Simulation summary

1. monoclinic GaNa<sub>4</sub>I<sub>5</sub> (#12): GGA-PBEsol lowest zone-center optical phonon frequency (negative if imaginary) 36.74 cm-1
2. cubic cerium monoxide (#225): SevenNet-l3i5 (machine-learned potential) ΔH<sub>f</sub> -2.9 eV/atom
3. trigonal Ti<sub>3</sub>Sr<sub>2</sub>BaO<sub>9</sub> (#164), Hf at the Ti position (site 1 of 2), 1 in 6: HSE calculated largest E<sub>g</sub> near the Fermi energy 3.414 eV, calculated HOMO-LUMO energy gap ΔE<sub>HL</sub> 3.414 eV
4. tetragonal Al<sub>3</sub>Ni<sub>3</sub>PtCo (#99): r²SCAN lattice parameter a 2.832 Å, cell length c 11.83 Å
5. triclinic Ag<sub>3</sub>SbF<sub>12</sub> (#2), neutral native F interstitial, 32-atom cell: MS-B86bl (remark: doubtful: a missing or small moment may come from starting with too little spin, or none) total spin moment m<sub>s</sub> of the cell 0.004 μB, largest single-site spin moment (m<sub>max</sub>) 0.005 μB
6. tetragonal PtCoFe<sub>9</sub>Mn (#99), neutral vacant Fe site (site 3 of 6), 24-atom cell: GGA-PBEsol average DOS within approximately ±0.4 eV of the Fermi level 1.139 states/eV per atom, spin polarisation of the electronic states near the Fermi level 0.21 %, total spin moment m<sub>s</sub> of the cell 45.59 μB, largest single-site spin moment (m<sub>max</sub>) 2.662 μB
7. BaPtGa3 (I4mm), neutral Ga-on-Pt antisite, 25-atom cell, from the pure elements: r²SCAN E<sub>f</sub> 1.0 eV
8. trigonal Sn<sub>2</sub>Ge<sub>9</sub>Si (#156), In at the Ge position (site 7 of 9), 1 in 36: r²SCAN (remark: doubtful) substitutional energy 0.4 eV